Simulation summary

| crystal | symmetry | case | theory | average DOS within approximately ±0.4 eV of the Fermi level [states/eV per atom] |
|---|---|---|---|---|
| anti-NiAs-type NbN | - | neutral nitrogen-site vacancy, cell size N<sub>atoms</sub> = 36 | DFT (r2SCAN) | 0.254 |
| TaZrBa<sub>2</sub>O<sub>6</sub> | Cmmm, #65 | - | vdW-DF-C09 | 0.189 |
| HgMg<sub>2</sub> | Pnma, #62 | tin dopant on a mercury site, sublattice concentration 1/8 | DFT-PBEsol | 0.344 |
| Ti<sub>8</sub>Si<sub>7</sub>Ge | P2/m, #10 | arsenic dopant on a silicon site (site 5 of 5), sublattice concentration 1/14 | r2SCAN+D3(BJ) | 0.529 |
| Ta<sub>2</sub>Se | P4/nmm, #129 | - | DFT (LDA) | 0.561 |
| Hf2TiCN2 | I4mm | - | DFT-PBEsol | 0.297 |
| MgCu2-type V<sub>2</sub>Zr | - | hafnium dopant on a zirconium site, sublattice concentration 1/8 | DFT (r2SCAN) | 1.961 |
| ReTi<sub>2</sub>B<sub>2</sub> | P4/mbm, #127 | lead dopant on a rhenium site, sublattice concentration 1/6 | DFT-PBE | 0.304 |